## HfGeO4 (I41/a), neutral O vacancy, 24-atom cell
HSE06@PBE results
theoretical widest band gap in the vicinity of the Fermi level: 4.103 eV
theoretical energy gap between occupied and unoccupied states: 4.103 eV

## lead fluoride PbF2 (R-3m), under -3% of biaxial strain in the (111) plane
HSE06@PBE results
theoretical widest band gap in the vicinity of the Fermi level: 5.602 eV
theoretical energy gap between occupied and unoccupied states: 5.602 eV
lab value: unstrained PbF2 (CaF2 type, Fm-3m): band gap = 5.0 eV (approximate)

## hafnium zirconium oxide Hf3ZrO8 (Pmm2), Si_Hf center (site 2 of 2), 1 in 6
HSE06@PBE results
theoretical widest band gap in the vicinity of the Fermi level: 6.020 eV
theoretical energy gap between occupied and unoccupied states: 6.020 eV

## β-Si3N4 (P63/m), C substituting for N (site 1 of 2), 1 in 16
HSE results
theoretical widest band gap in the vicinity of the Fermi level: 2.421 eV
theoretical energy gap between occupied and unoccupied states: 1.915 eV
cell spin magnetic moment: 1 Bohr magnetons
maximum site-projected spin moment: 0.386 Bohr magnetons
lab value: undoped Si3N4 (amorphous): band gap = 5.0 eV (approximate value)

## Mg2GeSiN4 (Pc)
r²SCAN0 results
theoretical widest band gap in the vicinity of the Fermi level: 5.951 eV
theoretical energy gap between occupied and unoccupied states: 5.951 eV

## LiGaAsI (R3m), I_Li^{0} center, 28-atom cell
HSE06@PBE results
theoretical widest band gap in the vicinity of the Fermi level: 1.130 eV
theoretical energy gap between occupied and unoccupied states: 1.130 eV

## lead zinc sulfide PbZnS2 (R3m), Br_S center (3-fold site), 1 in 14
rev-vdW-DF2 results
theoretical widest band gap in the vicinity of the Fermi level: 0.981 eV
theoretical energy gap between occupied and unoccupied states: 0.000 eV

## InGaAl2Sb4 (Amm2), Cd substituting for Ga, 1 in 4
GGA-PBEsol results
theoretical widest band gap in the vicinity of the Fermi level: 0.324 eV
theoretical energy gap between occupied and unoccupied states: 0.000 eV

## scandium indium nitride Sc2InN3 (P-3m1)
HSE03 results
theoretical widest band gap in the vicinity of the Fermi level: 1.639 eV
theoretical energy gap between occupied and unoccupied states: 1.639 eV

## greenockite (CdS), Au_Cd center, under -0.8% of biaxial strain in the (0001) plane, 1 in 18
GGA-PBEsol results
theoretical widest band gap in the vicinity of the Fermi level: 0.600 eV
theoretical energy gap between occupied and unoccupied states: 0.000 eV
lab value: undoped CdS (P63mc): band gap = 2.42 eV (bulk)

## yttrium scandium indium nitride YSc2InN4 (Pmm2), Sc_Y^{0} center, under +2% of biaxial strain in the (001) plane (on the ordered crystal's own axes), 32-atom cell
optB88-vdW results
theoretical widest band gap in the vicinity of the Fermi level: 0.782 eV
theoretical energy gap between occupied and unoccupied states: 0.782 eV

## lithium hydride LiH (Fm-3m)
PBE0 results
theoretical widest band gap in the vicinity of the Fermi level: 4.660 eV
theoretical energy gap between occupied and unoccupied states: 4.660 eV

## indium aluminum nitride In3AlN4 (Pm)
GLLB-SC results
theoretical widest band gap in the vicinity of the Fermi level: 1.165 eV
theoretical energy gap between occupied and unoccupied states: 1.165 eV

## Al3PAsSb (P3m1), Se_P center, 1 in 4
r²SCAN results
remark: doubtful
theoretical widest band gap in the vicinity of the Fermi level: 0.445 eV

## InGaPAs (Pmm2), v_As^{0} center, 32-atom cell
r²SCAN results
theoretical widest band gap in the vicinity of the Fermi level: 0.336 eV
theoretical energy gap between occupied and unoccupied states: 0.000 eV

## GaAl6P5As2 (R3m), As_P^{0} center (site 1 of 5), 42-atom cell
HSE results
theoretical widest band gap in the vicinity of the Fermi level: 1.987 eV
theoretical energy gap between occupied and unoccupied states: 1.987 eV

## magnesium cadmium zinc oxide MgCdZnO3 (P1), N_O center (next to 1 Cd and 3 Mg), 1 in 12
HSEsol results
remark: doubtful
theoretical widest band gap in the vicinity of the Fermi level: 1.551 eV

## gallium scandium indium oxide Ga2ScInO6 (R3)
DFT-LDA results
theoretical widest band gap in the vicinity of the Fermi level: 2.828 eV
theoretical energy gap between occupied and unoccupied states: 2.828 eV

## zinc-blende SiGe
HSE results
theoretical widest band gap in the vicinity of the Fermi level: 1.193 eV
theoretical energy gap between occupied and unoccupied states: 1.193 eV
lab value: Si0.5Ge0.5 (alloy, amorphous): optical gap = 1.45 eV (film, hydrogenated a-Si,Ge:H, about 50 at.% Ge, glow discharge, Tauc plot)

## Mg2SSe (R-3m)
HSE06@PBE results
theoretical widest band gap in the vicinity of the Fermi level: 2.877 eV
theoretical energy gap between occupied and unoccupied states: 2.877 eV

## sinoite (Si2N2O)
mBJ results
theoretical widest band gap in the vicinity of the Fermi level: 6.775 eV
theoretical energy gap between occupied and unoccupied states: 6.775 eV

## In3GaP2As2 (Pm), neutral As vacancy (next to 1 Ga and 3 In), 32-atom cell
HSE results
theoretical widest band gap in the vicinity of the Fermi level: 1.172 eV
theoretical energy gap between occupied and unoccupied states: 0.000 eV

## lead titanium oxide PbTiO3 (Cmm2), under -0.5% of biaxial strain in the (110) plane
GGA-PBEsol results
theoretical widest band gap in the vicinity of the Fermi level: 1.633 eV
theoretical energy gap between occupied and unoccupied states: 1.633 eV

## rutile TiO2 (P4_2/mnm)
HSE results
theoretical widest band gap in the vicinity of the Fermi level: 3.376 eV
theoretical energy gap between occupied and unoccupied states: 3.376 eV
lab value: band gap = 3.0 eV (rutile, bulk)